Calculated properties

## Ag<sub>2</sub>AuS<sub>2</sub> (#139), (101) facet, 10.8 Å thin film
SCAN+rVV10 results
density of states within about 0.2 eV of the Fermi level: 0.280 states/eV per atom